Q: What does HISS give for a V_O–NH complex near the a-SiO2/a-InGaZnO4 interface (model 2) (1.3 Å into the amorphous InGaZnO4 from interface 2) (remark: one site in one model; a metastable level in HSE06; includes a wider rearrangement of the stack; its depth differs with its charge; the same calculation in HSE06 missed its lab check)?
A: The thermodynamic charge-state transition energy (+2/+1) measured from the valence band top of amorphous InGaZnO4 is 2.45 eV.